Calculated properties

## PH<sub>3</sub>(a) → PH<sub>2</sub>(a) + H(a) on the Rh(100) facet
optB88-vdW//rev-vdW-DF2 results
remark: the same calculation in rev-vdW-DF2 missed its lab check; the saddle is mainly another motion than the bond's breaking
activation energy (E<sub>a</sub>) relative to the adsorbed reactant state: 0.04 eV
transition-state level on the energy profile, with the gas-phase reactant as zero: -1.70 eV

## gaseous HfH, name: hafnium monohydride
binary-encounter-Bethe (BEB) theory on Hartree-Fock orbitals with an ωB97M-V threshold results
remark: not checked against measurements; its ionization threshold is unsure
Maxwellian electron-impact ionization rate coefficient at T<sub>e</sub> = 2 eV: 1.9e-15 m³/s
Maxwellian electron-impact ionization rate coefficient at T<sub>e</sub> = 3 eV: 8.2e-15 m³/s

## InGaZnO4 (space group P2/m), Li on Zn's site next to W on In's site, Ga and Zn ordered in rows, charge 0, spin 1, on the In site with 6 O at a mean 2.19 Å, about C1 symmetry, nucleus: Zn with 4 O at 1.96 to 2.03 Å, 3.55 Å from the atom with the most spin
DD-PBE0 on HSE06 geometries results
remark: sensitive to the k-mesh; the isotropic part lacks core polarization
⁶⁷Zn isotropic hyperfine interaction A<sub>iso</sub>: 3.09 MHz
axial component (A∥ − A<sub>iso</sub>)/2 of the ⁶⁷Zn hyperfine tensor: 0.18 MHz

## hexagonal InN (P63mc) with O substituting for 6.25% of the N atoms (2.0×10²¹ cm⁻³), neutral dopants in a periodic supercell, undoped r2SCAN lattice parameters, without SOC
r2SCAN results
remark: not checked against measurements
penetration of the Fermi level into the conduction band of the impurity-free host with as many electrons in a uniform positive background: 2.067 eV